Computed values

When Zr vacancy in Al3Zr (Pm-3m) is calculated with RPBE (remark: the same calculation in r2SCAN missed its lab check on diffusion in compounds), the defect formation energy (effective), E_f^eff, for the on-stoichiometry crystal at 300 °C is 0.59 eV.
We ran RPBE on complex of one W atom on an Si site and one Si vacancy in W5Si3 (I4/mcm, No. 140) (remark: the same calculation in r2SCAN missed its lab check on diffusion in compounds) and found that its defect formation energy (effective), E_f^eff, for the on-stoichiometry crystal at 300 °C is 0.91 eV.